Computed values

compound  symmetry  system  theory  theoretical band gap [eV]
MgHg3Te4  R3m  -  HSEsol  0.29
Ba6PdAg5  Cmmm  (010) surface, 16.7 Å film  PBEsol  0.00